## NaBaUN3 [C2/c]
r2SCAN results
theoretical band gap: 1.11 eV

## Cr3Mn3Ni16Si7 [R3m]
r2SCAN results
energy of formation: -0.47 eV per atom

## Ca2CoGa3 [P63/mmc]
r2SCAN results
volume: 18.7 Å³ per atom

## ordered Mg0.4Cd0.2Zn0.4S [I-4m2]
r2SCAN results
mean Bader charge (Mg): 1.67 e
mean Bader charge (Cd): 0.94 e
mean Bader charge (Zn): 0.97 e
mean Bader charge (S): -1.24 e